According to r²SCAN shifted to the HSE06 gap, BaCu3Ti4O12 (Im-3) has a threshold energy for direct absorption of 10 per micrometer of 3.58 eV, a direct absorption coefficient at 589 nm of 0.00 per μm and a η_max of an ideal 0.5 μm thick solar cell (direct transitions only) of 1.3 %.

At the r2SCAN meta-GGA level, rhombohedral NbTlF6 (R-3) shows a n(F 2p) per atom summed over filled states of 5.5 and a centre of gravity of the occupied F 2p states with respect to the top of the valence band of -2.73 eV.

According to r2SCAN meta-GGA, tetragonal BiZn2Rh5La2 (P4/mbm) has a minimum rhodium–zinc bond distance d_min of 2.50 Å, a minimum lanthanum–zinc bond distance d_min of 2.84 Å and a minimum rhodium–bismuth bond distance d_min of 2.90 Å.

According to r2SCAN meta-GGA, Y3Cu2Ga4 (C2/m) has a g(EF) of 0.41 per eV per atom.

At the r2SCAN meta-GGA level, monoclinic Ti5RbSe8 (C2/m) shows a g(EF) of 0.40 per eV per atom.

At the r²SCAN+rVV10 level, rhombohedral ZrYSb2 (R-3m) shows a Vzz(Sb) of -0.96 ×10²¹ V/m², a (Vxx − Vyy)/Vzz at the Sb site of 0.00, a magnitude of the Sb quadrupole coupling constant of 12.6 MHz and a position of the highest-frequency peak in the antimony NQR spectrum of 3.78 MHz.

According to r²SCAN+rVV10, monoclinic Ag2TeSe2S (Cc) has an effective electron mass at 4° to the [101] direction of 0.24 m_e, an electron effective mass along [010] of 0.56 m_e and an effective electron mass at 6° to the [10−1] direction of 1.4 m_e.

At the r²SCAN+rVV10 level, triclinic C20H6F10N2 (P-1) shows an elastic constant C24 of 4.0 GPa, an elastic constant C25 of 5.2 GPa, an elastic constant C26 of 4.5 GPa, an elastic constant C34 of 2.2 GPa, an elastic constant C35 of 0.1 GPa and an elastic constant C36 of 4.7 GPa.

At the r2SCAN meta-GGA level, tetragonal AuAg2Cu (P4mm) shows a reflectance at 450 nm of 54 %, a reflectance at 550 nm of 73 %, a reflectance at 633 nm of 90 % and a reflectance at 650 nm of 92 %.

At the r2SCAN meta-GGA level, monoclinic AuPtPdLa2 (P21/m) shows a g(EF) of 0.64 per eV per atom.

According to r²SCAN+rVV10 shifted to the HSE06 gap, tetragonal PaNa2Br6 (P42/mnm) has a threshold energy for direct absorption of 1 per micrometer of 4.73 eV, a calculated energy difference ΔE (absorption onset minus band gap) of 1.35 eV, a threshold energy for direct absorption of 10 per micrometer of 5.81 eV, a direct absorption coefficient at 589 nm of 0.00 per μm and a η_max of an ideal 0.5 μm thick solar cell (direct transitions only) of 0.2 %.

At the r²SCAN+U level, trigonal CsFeS2O8 (P-3m1) shows an average Bader charge of Cs of 0.93 e, an average Bader charge of Fe of 2.12 e, an average Bader charge of S of 4.14 e and an average Bader charge of O of -1.42 e.

According to r2SCAN meta-GGA, orthorhombic URhS3 (Pnma) has a (ρλ)_max (worst transport axis) of 197 ×10⁻¹⁶ Ω m².

At the r2SCAN meta-GGA level, rhombohedral AuPdCaBa (R3m) shows an unscreened Drude plasma energy of 3.53 eV, a lowest principal unscreened plasma frequency of 3.39 eV, a lowest volume plasmon energy Ep of 7.78 eV, a plasmonic figure of merit −ε′/ε″ at 633 nm of 0.42, a solar absorptance of an opaque sample of 47 % and a visible transmittance T_vis at a film thickness of 10 nm of 43 %.

At the r²SCAN+rVV10 shifted to the HSE06 gap level, Pu2SnCl8 (C2/m) shows a refractive index (589 nm, 42° from c) of 1.87, a refractive index at 589 nm for light polarized along b of 2.00 and an index of refraction at 589 nm along a principal axis tilted 40° from a of 2.02.

At the r²SCAN+rVV10 level, monoclinic C2H4F7OSb (P21/c) shows a magnitude of the O quadrupole coupling constant of 7.57 MHz and a position of the highest-frequency peak in the oxygen NQR spectrum of 2.15 MHz.